{"compound": "rhombohedral InYTe2", "space_group": "R-3m, No. 166", "method": "DFT-HSE06", "calculated least direct gap [eV]": 1.36, "calculated band gap with spin-orbit coupling [eV]": 0.34}
{"compound": "orthorhombic Nd2BaS4", "space_group": "Pnma, No. 62", "method": "r²SCAN+rVV10", "remark": "4f levels left out", "calculated band gap [eV]": 1.94}